DFT results

| compound | symmetry | system | method | remark | result |
|---|---|---|---|---|---|
| Co2FeSi | Fm-3m | Sn substituting for Fe, 12.5% Sn | r2SCAN | - | electronic density of states near the Fermi level (within about 0.4 eV) 0.321 states/eV per atom; spin polarization P close to the Fermi level -12.29 %; total magnetization of the cell 43.98 Bohr magnetons; maximum spin magnetic moment on a single atom 3.107 Bohr magnetons |
| Hf₃RhCo₂Al₃ | - | film, in (10-10) orientation,, thickness: approx. 12 Å, indexing: ordered cell, substitution: Zr for outermost Hf | HSE06 | - | vacuum work function 3.88 eV |
| Ag2In3 | C2/m | (100) surface, 9.0 Å film | HSE06 | - | calculated band gap 0.00 eV |
| HfMo₂O₈ | C2/m, monoclinic | - | HSE06+D3(BJ) | - | calculated band gap 4.45 eV |
| PtSn2Nb2S10 | Cm | - | PET-MAD-S 1.6+D3(BJ) (machine-learned potential) | - | polycrystalline shear modulus in the Voigt-Reuss-Hill approximation 19.21 GPa; Young's modulus (Voigt–Reuss–Hill average) 48.26 GPa; Poisson's ratio (Voigt–Reuss–Hill average) 0.256 |
| Pt₄GaSn | P4/mmm, tetragonal | cadmium-for-gallium substitution, 1/4 substitution | HSE03 | - | electronic density of states near the Fermi level (within about 0.4 eV) 0.300 states/eV per atom |
| TiS₃ | P2₁/m, monoclinic | molybdenum-for-titanium substitution, 1/8 substitution | BEEF-vdW | - | calculated energy separation between the highest filled and lowest empty states 0.170 eV |
| TaPd | P4/nmm, tetragonal | platinum-for-palladium substitution, 1/16 substitution | r2SCAN | - | cell length a 3.290 angstrom; cell length c 6.068 angstrom; average bond length at the dopant site (14 nearest neighbors) 2.952 angstrom; lattice volume change on a per-atom basis 0.104 % |
| CoAl₂ | P4/mmm, tetragonal | neutral native cobalt interstitial, 24 atoms per supercell | HSE06 | - | electronic density of states near the Fermi level (within about 0.4 eV) 0.276 states/eV per atom |
| Fe₅PtPd₃Ni | P4mm, tetragonal | (1 1 0) surface, 5.6-Å-thick slab | PBEsol | - | E_surf 2.28 J/m^2 |
| Mn₆BGe₂ | P-62m, hexagonal | neutral vacant manganese site (14-fold site), 27 atoms per supercell | r2SCAN | - | largest displacement of a host atom 0.090 angstrom |
| Cd2Hg2S3Se | Pm | - | PBEsol | - | cell length a 5.925 angstrom; b 4.186 angstrom; cell length c 8.373 angstrom; mass per unit volume 6.406 g cm⁻³; mean nearest-neighbour distance 2.548 angstrom; angle between the a and c axes of the conventional cell 90.02 deg |
| Ti2C | I41/amd | Li substituting for Ti, 1 in 16 | PBEsol+DMFT | - | maximum PM-phase persistent d-shell moment 0.131 Bohr magnetons; highest instantaneous on-site magnetic moment of the d electrons 1.567 Bohr magnetons |
| FrLiZnPo₂ | I-4m2, tetragonal | (1 0 0) surface, 9.1-Å-thick slab | PBEsol | - | calculated smallest direct gap 0.833 eV |
| HfZr₂S₄Se₂ | P-3m1, trigonal | - | r²SCAN+D3(BJ) | - | cell length a 3.695 angstrom; cell length c 17.91 angstrom |
| Sc₄Pt₃Ga | R-3m, rhombohedral | - | HSE06 | doubtful: it includes the strain energy of another functional's geometry | enthalpy of formation -1.22 eV/atom |
| Be₃ZnO₄ | I-42m, tetragonal | (1 0 0) surface, 8.0-Å-thick slab | HISS | - | calculated smallest direct gap 2.673 eV |
| CrAg₈ | I4/mmm, tetragonal | - | HSE06 | doubtful: it includes the strain energy of another functional's geometry | enthalpy of formation 0.04 eV/atom |
| ordered InP₀.₅As₀.₅ | Cm, monoclinic | (0 1 0) surface, 4.2-Å-thick slab | r²SCAN+D3(BJ)-ATM | - | ionisation energy 5.46 eV |
| RaMnTeO₆ | P312, trigonal | - | r²SCAN+rVV10 | - | maximum spin magnetic moment on a single atom 2.645 Bohr magnetons |
| Pt5Ge | C2/m | (110) surface, 8.9 Å film | HSE06 | - | vacuum work function 5.44 eV |
| Ca₂Ir₃AuGe₄ | P-4m2, tetragonal | neutral vacant gold site, 40-atom supercell, referenced to the pure elements | HSE06 | doubtful: it includes the strain energy of another functional's geometry | defect formation enthalpy ΔHf -0.09 eV |
| Pd5Ag3 | Fmmm | (110) surface, 11.4 Å film | HSE06 | - | vacuum work function 4.99 eV |
| Mg₆Cd₁₅Sb₂Te₁₉ | Cm, monoclinic | close dopant pair | PBEsol | - | pair interaction energy (negative = attractive) -0.454 eV |